Computed values

Crystal & Symmetry & Case & Theory & Remark & Result & measured \\
\hline
tetragonal lead tetrafluoride (PbF4) & I4/mmm, no. 139 & - & r²SCAN & - & E_f -2.04 eV atom⁻¹ & formation enthalpy -930 kJ/mol (298 K) \\
HO–Si–Si–H dimers at +1% strain & - & - & r2SCAN ΔSCF with a full core hole & - & ΔBE(Si 2p, left atom) 0.80 eV & - \\
NaAlSe2 & I4/mcm & - & r²SCAN & - & mass per unit volume 3.73 g/cm³; signed distance to the hull of all other phases (positive above) 24 meV per atom; energy of cohesion 3.64 eV atom⁻¹ & - \\
monoclinic Mo2 N3 & C2/m, no. 12 & - & r²SCAN & - & theoretical bandgap 0.00 eV & - \\
hexagonal Ag1 Sn1 Y1 & P63mc, no. 186 & (10-13) face & r²SCAN & - & surface energy 1.20 J m-2 & - \\
hexagonal Pb2 Pt3 Tl1 & P6/mmm, no. 191 & - & r²SCAN & - & mass per unit volume 14.57 g/cm³; energy of cohesion 4.25 eV atom⁻¹; electronic density of states at the Fermi level N(EF) 0.478 per eV per atom & - \\
monoclinic Ca4 N4 Si1 & P21/c, no. 14 & - & r²SCAN & - & net magnetization 0.00 μ_B/atom & - \\
Li2BaPbS4 & I-42m & - & HSE06 & - & theoretical bandgap 2.40 eV & - \\
Pb2BiTe4 & R-3m & - & r²SCAN & - & E_f -0.31 eV atom⁻¹ & - \\
Ti2Ga2C & R-3m & - & r²SCAN & - & atomic volume 14.8 Å³/atom & - \\
orthorhombic Ge1 P1 Pd1 & Pbca, no. 61 & (001) face & r2SCAN+rVV10 & - & surface energy 1.01 J m-2 & - \\
hexagonal Ba3 Cu1 Ge1 Ni1 & P63mc, no. 186 & - & the learned potential PET-OMATPES, at its own relaxed structure and not DFT's & - & equilibrium volume predicted by a machine-learned interatomic potential 30.28 Å³/atom; MLFF-predicted E_form after MLFF relaxation -0.303 eV atom⁻¹; ΔE_MLIP vs. competing phases (all phases MLIP-relaxed) 87 meV per atom & - \\
orthorhombic N3 Th2 V1 & Immm, no. 71 & (001) face & r²SCAN & - & surface energy 1.51 J m-2 & - \\
sodium-doped SnS with a dopant concentration of 10^18 cm⁻³, annealed at 250 °C after growth at 300 °C, an anion share of 1 and a hydrogen partial pressure of 10^−2 bar & - & - & VASP (PBEsol with hybrid band edges) & hydrogen from H2 or its compound with the anion, whichever gives it the lower chemical potential; an upper limit & log₁₀(compensating charge density/cm⁻³) 12 & - \\
CsThNi4Ge4 & P4/mmm & (001) surface, another cut & r2SCAN+rVV10 & - & surface energy 0.64 J m-2 & - \\
gallium-doped germanium grown at 800 °C with a dopant concentration of 10^20.22 cm⁻³ & - & - & VASP (PBEsol with hybrid band edges) & in holes, at the solubility limit & base-10 logarithm of the doping limit per cm³ 20.58 & - \\